First-principles data

| compound | symmetry | case | theory | remark | highest zone-center phonon [cm-1] |
|---|---|---|---|---|---|
| RhCu5 intermetallic | Amm2 | - | PET-OMat-S (machine-learned potential) | without LO-TO splitting | 259 |
| PbFCl-type CaFCl | - | under biaxial strain of +2.4% in the (001) plane, other dimensions fixed | PET-OMAD-S (machine-learned potential) | without LO-TO splitting | 315 |
| Y4In3GaO12 (yttrium indium gallium oxide) | P-1 | - | MACE-MPA-0 (machine-learned potential) | without LO-TO splitting | 609 |
| CsKMgPb intermetallic | P21/m | - | PET-OMAD-S (machine-learned potential) | without LO-TO splitting | 281 |
| Co5Au intermetallic | Cmmm | - | MACE-MPA-0 (machine-learned potential) | without LO-TO splitting | 216 |
| Al5GaN5As | P1 | - | GGA-PBEsol | without LO-TO splitting | 680 |
| BaSrTi2O6 (barium strontium titanium oxide) | Pmm2 | - | HSE | without LO-TO splitting | 803 |
| ZrCr2B4 | Immm | - | MACE-MPA-0 (machine-learned potential) | without LO-TO splitting | 827 |
| C5H5NSe3 | P-1 | - | PET-OMat-S+D3(BJ) (machine-learned potential) | without LO-TO splitting | 3061 |
| UAl3 | Pm-3m | +2.25% uniaxial strain along [001] | HSE | not the ground state; doubtful; without LO-TO splitting | 265 |
| Nb3Mo5 intermetallic | Imm2 | - | PET-OMAD-S (machine-learned potential) | without LO-TO splitting | 255 |
| TaPd5Zn4 intermetallic | P4/mmm | - | MACE-MPA-0 (machine-learned potential) | without LO-TO splitting | 184 |
| NbTaCu2Al4 intermetallic | C2 | - | MACE-MPA-0 (machine-learned potential) | without LO-TO splitting | 363 |
| LiCdInSe3 | Cm | - | MACE-MPA-0 (machine-learned potential) | without LO-TO splitting | 359 |
| Fe4IrMnSi2 (iron iridium manganese silicide) | P-4m2 | - | PET-OMat-S (machine-learned potential) | without LO-TO splitting | 341 |
| In4AlPAs4 | Imm2 | - | PET-OMAD-S (machine-learned potential) | without LO-TO splitting | 364 |
| ScWO4 | Cmmm | - | PET-OMAD-S (machine-learned potential) | without LO-TO splitting | 814 |
| SrCaIn2Al2Te8 | P422 | - | PET-MAD-S 1.6 (machine-learned potential) | without LO-TO splitting | 327 |
| MgMo5S8 | F-43m | - | MACE-MPA-0 (machine-learned potential) | without LO-TO splitting | 518 |
| Ti6Tl2O (titanium thallium oxide) | Fm-3m | - | SevenNet-0 (machine-learned potential) | without LO-TO splitting | 395 |
| Ru2FeAl | Fm-3m | - | GGA-PBEsol | not the ground state; without LO-TO splitting | 348 |
| C18H8N4O2 | P21/c | at 2 GPa | r2SCAN+D3(BJ) | without LO-TO splitting | 3238 |
| Hg2Zn2STe3 | Pmmm | - | MACE-MPA-0 (machine-learned potential) | without LO-TO splitting | 179 |
| TiVCo4 intermetallic | F-43m | - | MACE-MPA-0 (machine-learned potential) | without LO-TO splitting | 366 |
| Al2GaTe3 (aluminum gallium telluride) | C2/m | - | PET-OMAD-S+D3(BJ) (machine-learned potential) | without LO-TO splitting | 414 |
| NiPtCu3 intermetallic | Imm2 | - | SevenNet-l3i5 (machine-learned potential) | without LO-TO splitting | 231 |
| BaYCu2Ge2 | P-3m1 | - | PET-OMat-S (machine-learned potential) | without LO-TO splitting | 193 |
| LiAsO2 | P4/nmm | - | rev-vdW-DF2 | without LO-TO splitting | 815 |
| NbAu6Zn intermetallic | P4/mmm | - | SevenNet-l3i5 (machine-learned potential) | without LO-TO splitting | 138 |
| Ca2MgRhO6 (calcium magnesium rhodium oxide) | R-3 | - | SevenNet-l3i5 (machine-learned potential) | without LO-TO splitting | 658 |
| CsNbCl6 (cesium niobium chloride) | F-43m | - | PET-OMat-S (machine-learned potential) | without LO-TO splitting | 344 |
| RhNi2Cu2Al5 intermetallic | P4mm | - | GGA-PBEsol | without LO-TO splitting | 386 |